Q: What does DFT (PBEsol) give for a (110) film of AlAs (about 8 Å thick, with P for the outermost As)?
A: The EA is 4.42 eV.

Q: What does revPBE give for the (100) facet of HInO2 in Pmn2_1 (8.2 Å thin film)?
A: The EA is 4.33 eV.